First-principles data

When the hydrogen interstitial (H_i) in the vicinity of the monolayer WSe₂/a-Al₂O₃ interface (d = 4.8 Å from interface 1 into a-Al₂O₃, bonding: 1 O (q = +1), 2 Al (q = -1)) is calculated with HSE06+D3(BJ) (remark: one site in one model), the M_tot (spin) for charge state +1 is 0.00 Bohr magnetons, the minimum bond length at the H atom (H–O bond), charge state +1 is 0.972 Å and the IAO atomic charge of H for the defect in charge state +1 is 0.40 e.
When an O atom (bonded to 1 Ga at 1.85 Å, 1 Zn at 1.89 Å and 1 In at 2.19 Å; 3.6 Å from the defect's centre; 1.7 Å into the amorphous In3GaZn2O8 from the interface) at an In vacancy with added H (charge -2; 2.3 Å into the amorphous In3GaZn2O8 from the interface) in a stack of amorphous Al2O3 on amorphous In3GaZn2O8 is calculated with r2SCAN ΔSCF on HSE06 geometries (remark: atoms' shifts narrowly missed their lab check; one small model of the interface; includes a wider rearrangement of the stack; atoms move off their sites), the ΔEB(O 1s) relative to the same atom in the defect-free system is -0.13 eV.